First-principles data

BaH₆IrNa (space group F-43m, cubic), neutral sodium antisite on the iridium site (Na(Ir)), supercell of 72 atoms by GGA-PBEsol → net spin moment of the cell 2 μB, largest spin moment on one atom 0.073 μB
Hg₃S₅Se₃Zn₅ (space group P3m1, trigonal), substitutional bromine impurity at the selenium site (Br(Se)) (next to 4 Hg), on 1 of 9 sublattice sites by GGA-PBEsol (remark: doubtful: the moment doesn't fit the electron count, so bands are partly filled on this k-mesh) → net spin moment of the cell 0.526 μB, largest spin moment on one atom 0.026 μB
Ga₂HgSe₃Te (space group P1, triclinic), substitutional silver impurity at the mercury site (Ag(Hg)), on 1 of 5 sublattice sites by GGA-PBEsol (remark: doubtful) → net spin moment of the cell 0.000 μB, largest spin moment on one atom 0.000 μB
BiK₃O₄ (space group P-1, triclinic), neutral missing potassium atom (V(K)) (site 1 of 3), supercell of 32 atoms by r²SCAN → net spin moment of the cell 1 μB, largest spin moment on one atom 0.574 μB